At the HSE06 level, F on O's site next to interstitial H in monoclinic HfO2 in P21/c (charge +1, spin 1/2, on the O site with 3 Hf at a mean 2.08 Å, about C1 symmetry, nucleus: F with 3 Hf at 2.15 to 2.26 Å and 1 O at 2.47 Å, part of the defect, 3.9 Å from the atom with the most spin) (remark: this charge is never the stable one; in a test radical the isotropic part was over 25% off the all-electron value) shows a principal fluorine-19 hyperfine coupling closest to zero of -0.73 MHz, a middle-magnitude ¹⁹F HFC tensor principal component of 1.03 MHz, a principal fluorine-19 hyperfine coupling of greatest magnitude of -1.32 MHz and a core-electron contribution A_1c to the ¹⁹F Fermi contact term of -0.02 MHz.